DFT results

We ran scalar-relativistic CCSD(T) on an isolated system of one neutral lithium atom and one neutral niobium atom (lowest state found, E(AB) − E(A) − E(B)) (remark: not checked against measurements; less sure, as one determinant describes the pair poorly) and found that its interaction energy (2.2 Å apart) is -0.917 eV.
We ran scalar-relativistic ωB97M-V on an isolated pair of neutral Na and Al atoms (lowest electronic state found, relative to the separate atoms) (remark: not checked against measurements) and found that its interaction energy (0.8 Å apart) is 94.00 eV, its interaction energy (0.9 Å apart) is 57.69 eV, its interaction energy (1 Å apart) is 36.87 eV, its interaction energy (1.1 Å apart) is 24.62 eV, its interaction energy (1.2 Å apart) is 17.16 eV and its interaction energy (1.3 Å apart) is 12.41 eV.
We ran scalar-relativistic ωB97M-V on an isolated system of one neutral krypton atom and one neutral bismuth atom (lowest state found, E(AB) − E(A) − E(B)) (remark: not checked against measurements) and found that its interaction energy (0.35 Å apart) is 10196.4 eV, its interaction energy (0.4 Å apart) is 7048.2 eV, its interaction energy (0.45 Å apart) is 4964.2 eV, its interaction energy (0.5 Å apart) is 3548.2 eV, its interaction energy (0.6 Å apart) is 1943.3 eV and its interaction energy (0.7 Å apart) is 1147.8 eV.
We ran scalar-relativistic PBE0 on an isolated system of one neutral beryllium atom and one neutral rhenium atom (lowest state found, E(AB) − E(A) − E(B)) (remark: not checked against measurements; lacks spin-orbit coupling, which matters here) and found that its interaction energy (1.3 Å apart) is 9.106 eV, its interaction energy (1.4 Å apart) is 5.603 eV, its interaction energy (1.5 Å apart) is 3.216 eV, its interaction energy (1.6 Å apart) is 1.613 eV, its interaction energy (1.8 Å apart) is 0.001 eV and its interaction energy (2 Å apart) is -0.573 eV.
We ran scalar-relativistic MP2 on an isolated pair of neutral Si and Ir atoms (lowest electronic state found, relative to the separate atoms) (remark: not checked against measurements) and found that its interaction energy (0.5 Å apart) is 1536.6 eV, its interaction energy (0.6 Å apart) is 846.6 eV, its interaction energy (0.7 Å apart) is 499.8 eV and its interaction energy (0.8 Å apart) is 306.4 eV.
We ran scalar-relativistic ωB97M-V on an isolated pair of neutral Br and Lu atoms (lowest electronic state found, relative to the separate atoms) (remark: not checked against measurements) and found that its interaction energy (0.8 Å apart) is 509.7 eV, its interaction energy (0.9 Å apart) is 316.9 eV, its interaction energy (1 Å apart) is 201.1 eV, its interaction energy (1.1 Å apart) is 129.5 eV, its interaction energy (1.2 Å apart) is 85.41 eV and its interaction energy (1.3 Å apart) is 56.93 eV.
We ran scalar-relativistic r2SCAN on an isolated system of one neutral tin atom and one neutral lutetium atom (lowest state found, E(AB) − E(A) − E(B)) (remark: not checked against measurements) and found that its interaction energy (1.5 Å apart) is 33.65 eV, its interaction energy (1.6 Å apart) is 22.22 eV, its interaction energy (1.8 Å apart) is 9.310 eV, its interaction energy (2 Å apart) is 3.307 eV, its interaction energy (2.2 Å apart) is 0.231 eV and its interaction energy (2.4 Å apart) is -1.329 eV.
We ran scalar-relativistic ωB97M-V on an isolated system of one neutral silicon atom and one neutral molybdenum atom (lowest state found, E(AB) − E(A) − E(B)) (remark: not checked against measurements) and found that its interaction energy (1.8 Å apart) is 0.153 eV, its interaction energy (2 Å apart) is -1.479 eV and its interaction energy (2.2 Å apart) is -1.785 eV.
We ran scalar-relativistic CCSD(T) on an isolated system of one neutral helium atom and one neutral chlorine atom (lowest state found, E(AB) − E(A) − E(B)) (remark: not checked against measurements) and found that its interaction energy (0.6 Å apart) is 67.68 eV, its interaction energy (0.7 Å apart) is 40.01 eV, its interaction energy (0.8 Å apart) is 25.24 eV, its interaction energy (0.9 Å apart) is 17.22 eV, its interaction energy (1 Å apart) is 12.17 eV and its interaction energy (1.1 Å apart) is 8.677 eV.
When an isolated pair of neutral Cd and Hf atoms (lowest electronic state found, relative to the separate atoms) is calculated with scalar-relativistic r2SCAN (remark: not checked against measurements), the interaction energy (0.4 Å apart) is 7750.4 eV, the interaction energy (0.45 Å apart) is 5349.4 eV, the interaction energy (0.5 Å apart) is 3771.0 eV, the interaction energy (0.6 Å apart) is 2026.2 eV, the interaction energy (0.7 Å apart) is 1157.1 eV and the interaction energy (0.8 Å apart) is 675.9 eV.
We ran scalar-relativistic ωB97M-V on an isolated system of one neutral chromium atom and one neutral rhenium atom (lowest state found, E(AB) − E(A) − E(B)) (remark: not checked against measurements; lacks spin-orbit coupling, which matters here) and found that its interaction energy (1.6 Å apart) is 3.436 eV, its interaction energy (1.8 Å apart) is 0.730 eV and its interaction energy (2 Å apart) is -0.269 eV.
We ran scalar-relativistic Hartree-Fock on an isolated system of one neutral germanium atom and one neutral iridium atom (lowest state found, E(AB) − E(A) − E(B)) (remark: not checked against measurements) and found that its interaction energy (0.8 Å apart) is 497.5 eV and its interaction energy (0.9 Å apart) is 305.0 eV.
When an isolated system of one neutral fluorine atom and one neutral antimony atom (lowest state found, E(AB) − E(A) − E(B)) is calculated with scalar-relativistic PBE0 (remark: not checked against measurements), the interaction energy (0.5 Å apart) is 914.2 eV, the interaction energy (0.6 Å apart) is 513.1 eV, the interaction energy (0.7 Å apart) is 305.3 eV, the interaction energy (0.8 Å apart) is 191.2 eV, the interaction energy (0.9 Å apart) is 122.2 eV and the interaction energy (1 Å apart) is 74.30 eV.
When an isolated system of one neutral chlorine atom and one neutral strontium atom (lowest state found, E(AB) − E(A) − E(B)) is calculated with scalar-relativistic PBE0 (remark: not checked against measurements), the interaction energy (0.2 Å apart) is 11746.9 eV, the interaction energy (0.25 Å apart) is 7188.2 eV, the interaction energy (0.3 Å apart) is 4692.7 eV, the interaction energy (0.35 Å apart) is 3247.6 eV, the interaction energy (0.4 Å apart) is 2347.2 eV and the interaction energy (0.45 Å apart) is 1700.6 eV.
When an isolated pair of neutral Rb and W atoms (lowest electronic state found, relative to the separate atoms) is calculated with scalar-relativistic r2SCAN (remark: not checked against measurements; lacks spin-orbit coupling, which matters here), the interaction energy (1.8 Å apart) is 8.930 eV, the interaction energy (2 Å apart) is 4.013 eV, the interaction energy (2.2 Å apart) is 1.718 eV, the interaction energy (2.4 Å apart) is 0.523 eV, the interaction energy (2.6 Å apart) is -0.166 eV and the interaction energy (2.8 Å apart) is -0.563 eV.
When an isolated system of one neutral cobalt atom and one neutral strontium atom (lowest state found, E(AB) − E(A) − E(B)) is calculated with scalar-relativistic CCSD(T) (remark: not checked against measurements; less sure, as one determinant describes the pair poorly), the interaction energy (1.6 Å apart) is 5.308 eV, the interaction energy (1.8 Å apart) is 2.412 eV and the interaction energy (2 Å apart) is 1.258 eV.
When an isolated system of one neutral palladium atom and one neutral silver atom (lowest state found, E(AB) − E(A) − E(B)) is calculated with scalar-relativistic r2SCAN (remark: not checked against measurements), the interaction energy (0.8 Å apart) is 585.4 eV, the interaction energy (0.9 Å apart) is 356.7 eV, the interaction energy (1 Å apart) is 227.0 eV, the interaction energy (1.1 Å apart) is 146.6 eV, the interaction energy (1.2 Å apart) is 95.59 eV and the interaction energy (1.3 Å apart) is 61.61 eV.
When an isolated system of one neutral technetium atom and one neutral cadmium atom (lowest state found, E(AB) − E(A) − E(B)) is calculated with scalar-relativistic ωB97M-V (remark: not checked against measurements), the interaction energy (0.8 Å apart) is 577.6 eV, the interaction energy (0.9 Å apart) is 348.7 eV, the interaction energy (1 Å apart) is 219.1 eV, the interaction energy (1.1 Å apart) is 142.1 eV, the interaction energy (1.2 Å apart) is 94.27 eV and the interaction energy (1.3 Å apart) is 63.29 eV.
When an isolated system of one neutral sulfur atom and one neutral calcium atom (lowest state found, E(AB) − E(A) − E(B)) is calculated with scalar-relativistic PBE0 (remark: not checked against measurements), the interaction energy (0.45 Å apart) is 995.1 eV, the interaction energy (0.5 Å apart) is 748.4 eV, the interaction energy (0.6 Å apart) is 456.5 eV, the interaction energy (0.7 Å apart) is 299.8 eV, the interaction energy (0.8 Å apart) is 198.3 eV and the interaction energy (0.9 Å apart) is 127.1 eV.
We ran scalar-relativistic r2SCAN on an isolated system of one neutral manganese atom and one neutral bismuth atom (lowest state found, E(AB) − E(A) − E(B)) (remark: not checked against measurements) and found that its interaction energy (0.35 Å apart) is 7510.5 eV, its interaction energy (0.4 Å apart) is 5136.3 eV, its interaction energy (0.45 Å apart) is 3640.0 eV, its interaction energy (0.5 Å apart) is 2643.9 eV, its interaction energy (0.6 Å apart) is 1434.7 eV and its interaction energy (0.7 Å apart) is 810.7 eV.
When an isolated system of one neutral scandium atom and one neutral titanium atom (lowest state found, E(AB) − E(A) − E(B)) is calculated with scalar-relativistic PBE0 (remark: not checked against measurements), the interaction energy (0.2 Å apart) is 8850.5 eV, the interaction energy (0.25 Å apart) is 5565.0 eV, the interaction energy (0.3 Å apart) is 3647.8 eV, the interaction energy (0.35 Å apart) is 2469.0 eV, the interaction energy (0.4 Å apart) is 1719.4 eV and the interaction energy (0.45 Å apart) is 1237.6 eV.
When an isolated system of one neutral neon atom and one neutral calcium atom (lowest state found, E(AB) − E(A) − E(B)) is calculated with scalar-relativistic MP2 (remark: not checked against measurements), the interaction energy (1.5 Å apart) is 7.086 eV, the interaction energy (1.6 Å apart) is 4.688 eV, the interaction energy (1.8 Å apart) is 2.122 eV, the interaction energy (2 Å apart) is 1.065 eV, the interaction energy (2.2 Å apart) is 0.620 eV and the interaction energy (2.4 Å apart) is 0.412 eV.
We ran scalar-relativistic r2SCAN on an isolated pair of neutral Nb and Sn atoms (lowest electronic state found, relative to the separate atoms) (remark: not checked against measurements) and found that its interaction energy (2.4 Å apart) is -1.642 eV.
We ran scalar-relativistic PBE0 on an isolated system of one neutral sulfur atom and one neutral barium atom (lowest state found, E(AB) − E(A) − E(B)) (remark: not checked against measurements) and found that its interaction energy (0.6 Å apart) is 918.5 eV, its interaction energy (0.7 Å apart) is 554.6 eV, its interaction energy (0.8 Å apart) is 357.7 eV, its interaction energy (0.9 Å apart) is 243.4 eV, its interaction energy (1 Å apart) is 166.8 eV and its interaction energy (1.1 Å apart) is 114.5 eV.
We ran scalar-relativistic ωB97M-V on an isolated system of one neutral scandium atom and one neutral iridium atom (lowest state found, E(AB) − E(A) − E(B)) (remark: not checked against measurements) and found that its interaction energy (0.7 Å apart) is 668.6 eV, its interaction energy (0.8 Å apart) is 384.0 eV and its interaction energy (0.9 Å apart) is 225.0 eV.
When an isolated pair of neutral Cd and Ba atoms (lowest electronic state found, relative to the separate atoms) is calculated with scalar-relativistic PBE0 (remark: not checked against measurements), the interaction energy (0.35 Å apart) is 9642.7 eV, the interaction energy (0.4 Å apart) is 6737.7 eV, the interaction energy (0.45 Å apart) is 4858.1 eV, the interaction energy (0.5 Å apart) is 3582.7 eV, the interaction energy (0.6 Å apart) is 2003.5 eV and the interaction energy (0.7 Å apart) is 1176.2 eV.
When an isolated system of one neutral aluminum atom and one neutral arsenic atom (lowest state found, E(AB) − E(A) − E(B)) is calculated with scalar-relativistic Hartree-Fock (remark: not checked against measurements), the interaction energy (0.5 Å apart) is 867.5 eV, the interaction energy (0.6 Å apart) is 506.0 eV, the interaction energy (0.7 Å apart) is 291.9 eV, the interaction energy (0.8 Å apart) is 173.9 eV, the interaction energy (0.9 Å apart) is 108.9 eV and the interaction energy (1 Å apart) is 71.41 eV.
When an isolated system of one neutral calcium atom and one neutral zinc atom (lowest state found, E(AB) − E(A) − E(B)) is calculated with scalar-relativistic ωB97M-V (remark: not checked against measurements), the interaction energy (1.1 Å apart) is 58.95 eV, the interaction energy (1.2 Å apart) is 39.84 eV, the interaction energy (1.3 Å apart) is 27.45 eV, the interaction energy (1.4 Å apart) is 19.42 eV, the interaction energy (1.5 Å apart) is 14.16 eV and the interaction energy (1.6 Å apart) is 10.63 eV.
When an isolated pair of neutral Na and Mo atoms (lowest electronic state found, relative to the separate atoms) is calculated with scalar-relativistic MP2 (remark: not checked against measurements), the interaction energy (1.2 Å apart) is 38.91 eV, the interaction energy (1.3 Å apart) is 26.47 eV, the interaction energy (1.4 Å apart) is 18.17 eV, the interaction energy (1.5 Å apart) is 12.72 eV and the interaction energy (1.6 Å apart) is 8.894 eV.
We ran scalar-relativistic CCSD(T) on an isolated system of one neutral germanium atom and one neutral platinum atom (lowest state found, E(AB) − E(A) − E(B)) (remark: not checked against measurements; lacks spin-orbit coupling, which matters here) and found that its interaction energy (1 Å apart) is 196.2 eV, its interaction energy (1.1 Å apart) is 122.2 eV, its interaction energy (1.2 Å apart) is 74.70 eV, its interaction energy (1.3 Å apart) is 44.50 eV, its interaction energy (1.4 Å apart) is 25.45 eV and its interaction energy (1.5 Å apart) is 13.37 eV.
We ran scalar-relativistic PBE0 on an isolated system of one neutral neon atom and one neutral hafnium atom (lowest state found, E(AB) − E(A) − E(B)) (remark: not checked against measurements) and found that its interaction energy (0.25 Å apart) is 6888.1 eV, its interaction energy (0.3 Å apart) is 4439.8 eV, its interaction energy (0.35 Å apart) is 2940.3 eV, its interaction energy (0.4 Å apart) is 2021.4 eV, its interaction energy (0.45 Å apart) is 1436.8 eV and its interaction energy (0.5 Å apart) is 1044.6 eV.
When an isolated system of one neutral ruthenium atom and one neutral rhodium atom (lowest state found, E(AB) − E(A) − E(B)) is calculated with scalar-relativistic LDA (remark: not checked against measurements), the interaction energy (0.7 Å apart) is 937.6 eV, the interaction energy (0.8 Å apart) is 538.1 eV, the interaction energy (0.9 Å apart) is 312.3 eV, the interaction energy (1 Å apart) is 184.2 eV, the interaction energy (1.1 Å apart) is 108.7 eV and the interaction energy (1.2 Å apart) is 63.17 eV.